freestanding ZrO2 membrane with (-101) faces and 8 cation layers, derived from the monoclinic P21/c polymorph, in-plane lattice relaxed, with areas as cut, bare
functional: one-shot HSE06 on r²SCAN+rVV10 orbitals and geometries
remark: not checked against measurements; the k-mesh can miss a band edge
electron affinity from the bulk CBM, averaged over both surfaces: 2.25 eV

freestanding (100)-oriented tetragonal HfO2 (P42/nmc) thin film with a thickness of 8 cation layers, indexed on a 3.6 × 3.6 × 5.2 Å cell, with 1 × (O added as a peroxide) on each face per 37 Å² cell
functional: HSE06 on r²SCAN+rVV10 geometries
remark: not checked against measurements; it may have no barrier to the lower form; only metastable; the k-mesh can miss a band edge
electron affinity from the bulk CBM, averaged over both surfaces: 1.53 eV

unsupported 6-cation-layer (100) slab cleaved from ferroelectric o-Hf0.5Zr0.5O2 (Pca21), polar axis c, Hf and Zr in alternate planes, with 2 × (O replaced by 2 F) on each face per 26 Å² cell
functional: HSE06 on r²SCAN+rVV10 geometries
remark: not checked against measurements; the k-mesh can miss a band edge
χ (bulk CBM, P⁺ surface): 4.60 eV
Eea relative to the bulk conduction-band edge (negatively polarised face): 4.73 eV